Formula	Space group	System	Theory	Result
CaNiSi2O6 clinopyroxene	-	ε_[001] = -2%, uniaxial	rigid-ion Morse (force field)	E(ε) − E(0) 2.378 meV per atom; stress along the uniaxial loading direction (positive for tension) -3.386 GPa
graphite (C)	P63/mmc, No. 194	+1.12% shear deformation between [1-100] and [11-20]	r²SCAN+rVV10	E(ε) − E(0) 1.563 meV per atom; shear stress 5.122 GPa